Calculated properties

Q: What does hybrid DFT (HSE06) give for interstitial H near the interface of Si4O5N2 on Si(001) (0.5 Å into the Si from interface 2, bonded to 1 N at charge +1, bonded to 1 Si at charge -1) (remark: one site in one model; its depth differs with its charge; this method missed its lab check)?
A: The Fermi energy relative to the Si VBM at which charge states +1 and -1 are equally stable is 1.11 eV, the E_C − E_t (+1/-1, Si) is 0.02 eV, the Fermi level above the amorphous Si₄O₅N₂ VBM at which charge states +1 and -1 have equal formation energy is 3.32 eV and the conduction band minimum of amorphous Si₄O₅N₂ minus the (+1/-1) charge transition level is 2.68 eV.

Task: estimate the HISS result for a Si dangling bond (backed by two Si and one O) with Sb in place of the Si near the interface of HfO2 on Si(001) (0.5 Å inside the Si from interface 1, where its top (001) surface meets HfO₂) (remark: one site in one model; a metastable level in HSE06; the same calculation in HSE06 missed its lab check).
Answer: Fermi energy relative to the Si VBM at which charge states -1 and -2 are equally stable 1.40 eV